DFT results

the aqueous cleavage of the Si-N bond of SiCl(OH)2-NHSiH3 (a cluster model of nitride with leftover Cl) by HF with H3O⁺ (3 further explicit waters, etchant at 1 mol/L, its parts already together, associative path) was studied in ωB97M-V/SMD//B3LYP-D4 (remark: this method missed its lab check), where its electronic energy of the reactant complex relative to the separated reactants equals -38.8 kJ/mol, its electronic energy of the first transition state relative to the separated reactants (Si-F forms) equals -22.3 kJ/mol, its electronic energy of the intermediate relative to the separated reactants (adduct) equals -109.5 kJ/mol, its electronic energy of the second transition state relative to the separated reactants (Si-N breaks) equals -68.4 kJ/mol and its electronic energy of the product complex relative to the separated reactants equals -129.1 kJ/mol.

Within ωB97M-V/SMD//B3LYP-D4, the aqueous cleavage of the B-O bond of B(OH)2-OSi(OH)3 (a cluster model of borosilicate glass) by water (helped by H2PO4⁻) (microsolvated by 3 extra waters, 1 mol/L etchant, associative route) (remark: this method missed its lab check) is found to have an electronic energy of the reactant complex relative to the separated reactants of -61.3 kJ/mol, an electronic energy of the first transition state relative to the separated reactants (B-O forms) of -39.2 kJ/mol, an electronic energy of the first intermediate relative to the separated reactants (adduct) of -49.8 kJ/mol, an electronic energy of the second transition state relative to the separated reactants (H transfer) of -37.6 kJ/mol, an electronic energy of the second intermediate relative to the separated reactants (adduct) of -39.7 kJ/mol and an electronic energy of the third transition state relative to the separated reactants (B-O breaks and H transfer) of -25.4 kJ/mol.

the aqueous Ge–O cleavage reaction between NH2OH (reacting at its O site) and Ge(OH)3-OGe(OH)3 (a molecular model of GeO2) (microsolvated by 3 extra waters, 1 mol/L etchant, associative route) was studied in ωB97M-V/SMD//B3LYP-D4 (remark: this method missed its lab check), where its electronic energy of the reactant complex relative to the separated reactants equals -66.8 kJ/mol, its electronic energy of the first transition state relative to the separated reactants (Ge-O forms) equals -41.2 kJ/mol, its electronic energy of the first intermediate relative to the separated reactants (adduct) equals -74.4 kJ/mol, its electronic energy of the second transition state relative to the separated reactants (H transfer) equals -17.5 kJ/mol, its electronic energy of the second intermediate relative to the separated reactants (adduct) equals -25.8 kJ/mol and its electronic energy of the third transition state relative to the separated reactants (Ge-O breaks) equals -24.6 kJ/mol.

Within ωB97M-V/SMD//B3LYP-D4, the aqueous cleavage of the Si-H bond of Si(BH3⁻)(SiH3)(OH)-H (a cluster model of silicon with boron) by HF2⁻ (3 further explicit waters, etchant at 1 mol/L, direct path with no adduct) (remark: this method missed its lab check; continuum solvation is poor at so high a charge) is found to have an electronic energy of the reactant complex relative to the separated reactants of -37.3 kJ/mol, an electronic energy of the transition state relative to the separated reactants (Si-F forms, Si-H breaks and H transfer) of 49.7 kJ/mol and an electronic energy of the product complex relative to the separated reactants of -101.6 kJ/mol.

the Si–H oxidation reaction of SiHF2-H with the HO2⁻ ion in aqueous solution (explicit solvation by 3 extra waters, 1 molar etchant, oxidation in more than one elementary step) was studied in ωB97M-V/SMD//B3LYP-D4 (remark: this method missed its lab check), where its electronic energy of the reactant complex relative to the separated reactants equals -14.9 kJ/mol, its electronic energy of the first intermediate relative to the separated reactants (adduct) equals -118.1 kJ/mol, its electronic energy of the second transition state relative to the separated reactants (2 H transfers) equals -45.8 kJ/mol, its electronic energy of the second intermediate relative to the separated reactants (adduct) equals -51.3 kJ/mol, its electronic energy of the third transition state relative to the separated reactants (Si-O forms and Si-O breaks) equals -26.2 kJ/mol and its electronic energy of the third intermediate relative to the separated reactants (adduct) equals -53.5 kJ/mol.

Within ωB97M-V/SMD//B3LYP-D4, Si-O cleavage by aqueous acetic acid in a Si(OSiH3)F2-OSiH3 cluster representing SiO2 (microsolvated by 3 extra waters, 1 mol/L etchant, associative route) (remark: this method missed its lab check) is found to have an electronic energy of the reactant complex relative to the separated reactants of -35.8 kJ/mol, an electronic energy of the first transition state relative to the separated reactants (Si-O forms) of -25.3 kJ/mol, an electronic energy of the intermediate relative to the separated reactants (adduct) of -29.0 kJ/mol, an electronic energy of the second transition state relative to the separated reactants (Si-O breaks and 2 H transfers) of 11.9 kJ/mol and an electronic energy of the product complex relative to the separated reactants of -6.9 kJ/mol.

the aqueous cleavage of the Si-Ge bond of Si(GeH3)2F-GeH3 (a cluster model of SiGe) by HF2⁻ (3 further explicit waters, etchant at 1 mol/L, associative path) was studied in ωB97M-V/SMD//B3LYP-D4 (remark: this method missed its lab check), where its electronic energy of the reactant complex relative to the separated reactants equals -40.1 kJ/mol, its electronic energy of the first intermediate relative to the separated reactants (adduct) equals -44.3 kJ/mol, its electronic energy of the second intermediate relative to the separated reactants (with the bond broken and a new group on the center) equals -7.5 kJ/mol and its electronic energy of the product complex relative to the separated reactants equals -142.6 kJ/mol.

Within ωB97M-V/SMD//B3LYP-D4, the breaking of the Ge-Sn bond in a cluster model of GeSn, GeF3-SnH3, on reaction with HF in the aqueous phase (microsolvated by 3 extra waters, 1 mol/L etchant, associative route) (remark: this method missed its lab check) is found to have an electronic energy of the reactant complex relative to the separated reactants of -20.1 kJ/mol, an electronic energy of the first intermediate relative to the separated reactants (adduct) of -22.3 kJ/mol, an electronic energy of the second transition state relative to the separated reactants (Ge-F forms and H transfer) of 18.0 kJ/mol, an electronic energy of the second intermediate relative to the separated reactants (adduct) of -8.3 kJ/mol, an electronic energy of the third transition state relative to the separated reactants (Ge-Sn breaks) of 128.6 kJ/mol and an electronic energy of the third intermediate relative to the separated reactants (with the bond broken and a new group on the center) of 112.9 kJ/mol.